{"compound": "entrance-channel complex of the gas-phase NbHF4 + AlH3 → NbH2F3 + AlH2F exchange reaction", "system": "singlet", "method": "PBE0-D3(BJ)//ωB97X-D3(BJ)", "remark": "not checked against measurements", "H − H(separated reactants) at 298 K [kJ/mol]": -101.6}
{"compound": "product adduct in the gas-phase ligand-exchange reaction of InHCl2 with SiH4 to give InH2Cl and SiH3Cl", "system": "singlet", "method": "PBE0-D3(BJ)//ωB97X-D3(BJ)", "remark": "not checked against measurements", "H − H(separated reactants) at 298 K [kJ/mol]": -8.3}
{"compound": "product complex of the gas-phase protolysis Ru(acac)3 + HCl → Ru(acac)2Cl + Hacac", "system": "doublet; Hacac: acetylacetone (enol), acac: acetylacetonate", "method": "PBE0-D3(BJ)//ωB97X-D3(BJ)", "remark": "not checked against measurements", "H − H(separated reactants) at 298 K [kJ/mol]": -42.6}
{"compound": "pre-reaction complex of the gas-phase protonolysis NiCl2 + (CH3)3CNH2 → Ni((CH3)3CNH)Cl + HCl", "system": "triplet", "method": "PBE0-D3(BJ)//ωB97X-D3(BJ)", "remark": "not checked against measurements", "H − H(separated reactants) at 298 K [kJ/mol]": -143.0}
{"compound": "intermediate of the gas-phase reaction RuCp2 + Si(OCH3)(OSiH3)3 → Ru(CH3O)Cp + Si(OSiH3)3(cyclo[CHCHCHCHCH])", "system": "singlet, with both the old and the new bonds; second reactant: a molecular model of a methoxy group; surface modeled: silica", "method": "PW6B95-D3(BJ)//ωB97X-D3(BJ)", "remark": "not checked against measurements", "H − H(separated reactants) at 298 K [kJ/mol]": 204.9}
{"compound": "entrance-channel complex of the gas-phase MoH(O)2Cl + AlH3 → MoH2(O)2 + AlH2Cl exchange reaction", "system": "singlet", "method": "r2SCAN-D4//ωB97X-D3(BJ)", "remark": "not checked against measurements", "H − H(separated reactants) at 298 K [kJ/mol]": -106.6}
{"compound": "reactant complex of the gas-phase protolysis Ru(acac)2(CO)2 + N2H4 → Ru(NH2NH)(acac)(CO)2 + Hacac", "system": "singlet; Hacac: acetylacetone (enol), acac: acetylacetonate", "method": "ωB97M-V//ωB97X-D3(BJ)", "remark": "not checked against measurements", "H − H(separated reactants) at 298 K [kJ/mol]": -29.5}
{"compound": "reactant complex for gas-phase abstraction from Ti(CH3)Cl3 by SiH3 to give Ti(CH3)Cl2 and SiH3Cl", "system": "doublet", "method": "ωB97M-V//ωB97X-D3(BJ)", "remark": "not checked against measurements", "H − H(separated reactants) at 298 K [kJ/mol]": -11.2}
{"compound": "gas-phase complex formed between Al(CH3)2Cl and CH3C(O)OH before protolysis releases HCl and leaves Al(CH3C(O)O)(CH3)2", "system": "singlet", "method": "r2SCAN-D4//ωB97X-D3(BJ)", "remark": "not checked against measurements", "H − H(separated reactants) at 298 K [kJ/mol]": -128.5}
{"compound": "reactant complex of the gas-phase ligand exchange Ni(EtCp)2 + Al(CH3)3 → Ni(EtCp)(CH3) + Al(EtCp)(CH3)2", "system": "triplet", "method": "PBE0-D3(BJ)//ωB97X-D3(BJ)", "remark": "not checked against measurements", "H − H(separated reactants) at 298 K [kJ/mol]": -45.1}
{"compound": "pre-reaction complex of the gas-phase oxidative addition CoCl2 + CH3CH2I → Co(C2H5)Cl2I", "system": "quartet", "method": "ωB97M-V//ωB97X-D3(BJ)", "remark": "not checked against measurements", "H − H(separated reactants) at 298 K [kJ/mol]": -62.4}
{"compound": "intermediate of the gas-phase oxidative addition Ru(dmbd)(CO)2 + PH3 → RuH(dmbd)(PH2)(CO)2", "system": "singlet, with both the old and the new bonds; dmbd: 2,3-dimethylbutadiene", "method": "r2SCAN-D4//ωB97X-D3(BJ)", "remark": "not checked against measurements", "H − H(separated reactants) at 298 K [kJ/mol]": -75.5}
{"compound": "the reactant complex of the gas-phase ligand exchange SiF4 + Si(CH3)3(N(CH3)2) → SiF3N(CH3)2 + SiF(CH3)3", "system": "singlet", "method": "r2SCAN-D4//ωB97X-D3(BJ)", "remark": "not checked against measurements", "H − H(separated reactants) at 298 K [kJ/mol]": -33.0}
{"compound": "oxidative-addition intermediate in the homogeneous gas reaction between IrCl3 and SiH2Cl2 that produces IrH(SiHCl2)Cl3", "system": "triplet, with both the old and the new bonds", "method": "PW6B95-D3(BJ)//ωB97X-D3(BJ)", "remark": "not checked against measurements; a run didn't converge; strong spin-orbit coupling is left out", "H − H(separated reactants) at 298 K [kJ/mol]": -70.4}
{"compound": "intermediate of the gas-phase ligand exchange Rh(Me-amd)(CO)2 + AlCl3 → RhCl(CO)2 + Al(Me-amd)Cl2", "system": "singlet, with both the old and the new bonds; Me-amd: N,N'-dimethylacetamidinate", "method": "r2SCAN-D4//ωB97X-D3(BJ)", "remark": "not checked against measurements", "H − H(separated reactants) at 298 K [kJ/mol]": -171.7}
{"compound": "encounter complex in the gas-phase protolytic reaction of PtCl2(CO)2 with CH3SH yielding Pt(CH3S)Cl(CO)2 and HCl", "system": "singlet", "method": "r2SCAN-D4//ωB97X-D3(BJ)", "remark": "not checked against measurements", "H − H(separated reactants) at 298 K [kJ/mol]": -22.7}